Formula & Method & Shortest Mo-Si distance (adsorbate Mo, surface Si) [angstrom] & Shortest Mo_ads–Mo_surf distance [angstrom] & Molybdenum–oxygen bond length in the adsorbate [angstrom] & Oxygen–hydrogen bond length in the adsorbate [angstrom] \\
\hline
Mo(OH) on the Mo/Si-terminated (110) surface of tetragonal MoSi$_{2}$ & rev-vdW-DF2 & 2.38 & 2.41 & 1.92 & 0.97 \\